At the MACE-MPA-0 (machine-learned potential) level, V9Se8 (space group P1, no. 1) shows a ΔHf of -0.64 eV atom⁻¹.
According to r²SCAN+rVV10, CrTiSiN (space group R3m, no. 160) (remark: doubtful: it includes the strain energy of another functional's geometry) has a ΔHf of -0.80 eV atom⁻¹.
According to OFR2, Ca3Ag2 (space group P4/mbm, no. 127) (remark: doubtful: it includes the strain energy of another functional's geometry) has a ΔHf of -0.24 eV atom⁻¹.
At the r2SCAN level, HfZrTi6Ge4 (space group Amm2) shows a ΔHf of -0.69 eV atom⁻¹.
According to HSE06+D3(BJ), TiNbSe (space group P4/nmm, no. 129) (remark: doubtful: it includes the strain energy of another functional's geometry) has a ΔHf of -0.87 eV atom⁻¹.
According to optB88-vdW, Mg2Sc3Ag (space group P4/mmm, no. 123) (remark: doubtful: it includes the strain energy of another functional's geometry) has a ΔHf of -0.12 eV atom⁻¹.
At the AM05 level, Ag3PtAu4Al8 (space group P1, no. 1) (remark: doubtful: it includes the strain energy of another functional's geometry) shows a ΔHf of -0.32 eV atom⁻¹.
At the HSE06 level, Si2As2O (space group Cmc2_1, no. 36) shows a ΔHf of -0.75 eV atom⁻¹.
According to r2SCAN, Ta4Nb3N7 (space group P-6m2, no. 187) has a ΔHf of -1.34 eV atom⁻¹.
At the r2SCAN level, Ta4Re2MoIr (space group Pmmm, no. 47) shows a ΔHf of -0.45 eV atom⁻¹.
At the PET-OMat-S (machine-learned potential) level, Li6Ce2Bi3As (space group Cm) shows a ΔHf of -0.70 eV atom⁻¹.
At the rev-vdW-DF2 level, SnGeHf2Br12 (space group C2/m) shows a ΔHf of -1.37 eV atom⁻¹.
According to MACE-MPA-0 (machine-learned potential), Pb2Sn4TeSSe4 (space group Cmmm, no. 65) has a ΔHf of -0.43 eV atom⁻¹.
At the rev-vdW-DF2 level, NbV3O10 (space group Pm, no. 6) shows a ΔHf of -2.52 eV atom⁻¹.
According to PBEsol, ordered Ge0.5Si0.5O2 (space group Pc, no. 7) has a ΔHf of -2.29 eV atom⁻¹.
According to SevenNet-0 (machine-learned potential), GaAl4PAs4 (space group Imm2, no. 44) has a ΔHf of -0.49 eV atom⁻¹.
At the PET-MAD-S 1.6 (machine-learned potential) level, NaLiTe (space group Pnma, no. 62) shows a ΔHf of -1.20 eV atom⁻¹.
According to SCAN, BaRa2Al3Si3H3 (space group R3, no. 146) (remark: doubtful: it includes the strain energy of another functional's geometry) has a ΔHf of -0.48 eV atom⁻¹.
According to PBEsol, Pd3TeSe3 (space group Cm, no. 8) has a ΔHf of -0.32 eV atom⁻¹.
According to r2SCAN, HfV3In2C2 (space group P3m1) has a ΔHf of -0.51 eV atom⁻¹.
According to MACE-MPA-0 (machine-learned potential), PdPt2Zn2O8 (space group C2, no. 5) has a ΔHf of -0.88 eV atom⁻¹.
According to PBEsol, Mg3La3Au2In (space group P-62m, no. 189) has a ΔHf of -0.54 eV atom⁻¹.
At the rVV10 level, W2Pt4Ni3 (space group C2/m, no. 12) (remark: doubtful: it includes the strain energy of another functional's geometry) shows a ΔHf of -0.20 eV atom⁻¹.
At the r²SCAN+rVV10 level, IrAl3 (space group Cmcm, no. 63) (remark: doubtful: it includes the strain energy of another functional's geometry) shows a ΔHf of -0.68 eV atom⁻¹.